{"formula": "tetragonal SnLaAg", "sg": "I4/mmm, #139", "xc": "MS-PBEl", "remark": "doubtful: the average over energy may be far from the value at the Fermi level itself, and can even change the other way", "density of states within about 0.2 eV of the Fermi energy [states/eV per atom]": 1.016}
{"formula": "tetragonal Cu3AsSe4", "sg": "I-42m, #121", "case": "sheared by +1.5% between the [110] and [001] axes", "xc": "optB88-vdW", "density of states within about 0.2 eV of the Fermi energy [states/eV per atom]": 0.316}
{"formula": "tetragonal CoAgCuBr4", "sg": "I-4, #82", "case": "under uniaxial strain of +3% in the [110] direction, other dimensions fixed", "xc": "DFT-r2SCAN", "magnetic moment per atom [μB/atom]": 0.4}
{"formula": "triclinic H2AlBr5", "sg": "P1, #1", "xc": "HSE06+D3", "theoretical bandgap [eV]": 5.6}
{"formula": "tetragonal AlAuSe2", "sg": "P-4m2, #115", "xc": "TASK", "effective mass of electrons [m_e]": 0.18}
{"formula": "Na2AgCl3", "sg": "Immm", "case": "+2% biaxial strain in the (001) plane, other dimensions held", "xc": "DFT-HSE06", "theoretical min. direct gap [eV]": 4.414, "strain energy per atom [meV per atom]": 3.564, "average in-plane stress (σ_xx + σ_yy)/2 (tensile > 0) [GPa]": 1.216}
{"formula": "tetragonal Sn2Ga2SrBa", "sg": "P4mm, #99", "xc": "r²SCAN+SOC", "density of states within about 0.2 eV of the Fermi energy [states/eV per atom]": 0.538}
{"formula": "tetragonal MoSc2Si5", "sg": "I4mm, #107", "xc": "PET-OMat-S (machine-learned potential)", "remark": "without LO-TO splitting", "top zone-centre optical mode [cm-1]": 366}
{"formula": "Ca3Zn", "sg": "Pm-3m", "xc": "DFT-PBEsol", "density of states within about 0.2 eV of the Fermi energy [states/eV per atom]": 1.284}
{"formula": "BaPtZnAl2", "sg": "I4mm", "xc": "DFT-PBEsol", "K_0 [GPa]": 67}
{"formula": "tetragonal Ru2BaGeP", "sg": "I4mm, #107", "xc": "DFT-r2SCAN", "density of states within about 0.2 eV of the Fermi energy [states/eV per atom]": 0.416, "ħω_p (directional average) [eV]": 3.517, "ħω_p,ab [eV]": 3.298, "Drude plasma frequency for light polarized along c [eV]": 3.918, "directionally averaged resistivity–mean free path product [10⁻¹⁶ Ω m²]": 20.02, "in-plane ρ_0 × λ (⊥ c) [10⁻¹⁶ Ω m²]": 22.69}
{"formula": "rhombohedral TlKGe2Br6", "sg": "R3, #146", "xc": "DFT-PBEsol", "remark": "without LO-TO splitting", "top zone-centre optical mode [cm-1]": 182}